First-principles data

SrLaGaO4 (I4mm, no. 107) | r2SCAN | isochoric specific heat capacity (298 K) 0.403 J/g·K
LiVPO4 (Cmcm) | r2SCAN+U | isochoric specific heat capacity (298 K) 0.756 J/g·K
FrNiAlF6 (Imma, no. 74) | r2SCAN+U | isochoric specific heat capacity (298 K) 0.435 J/g·K
I-phase Cu2MoS4 | r2SCAN+rVV10 | isochoric specific heat capacity (298 K) 0.438 J/g·K
Lu2ZrO5 (Cmcm, no. 63) | r2SCAN | isochoric specific heat capacity (298 K) 0.302 J/g·K
BaNi(SO4)2 (C2/m, no. 12) | r2SCAN+U | isochoric specific heat capacity (298 K) 0.509 J/g·K
Sr2Ni(SeO3)3 (P-1, no. 2) | r2SCAN+U | isochoric specific heat capacity (298 K) 0.475 J/g·K
GaSi3C3N (Pm, no. 6) | r2SCAN | isochoric specific heat capacity (298 K) 0.559 J/g·K
TaF5 (Pnma, no. 62) | r2SCAN+rVV10 | isochoric specific heat capacity (298 K) 0.437 J/g·K
Rb2Na4Co2O5 (P42/mnm) | r2SCAN+U | isochoric specific heat capacity (298 K) 0.617 J/g·K
Ba2MgGa2P4 (C2/m) | r2SCAN | isochoric specific heat capacity (298 K) 0.370 J/g·K
BaMnF4 (Cmc21, no. 36) | r2SCAN+U | isochoric specific heat capacity (298 K) 0.504 J/g·K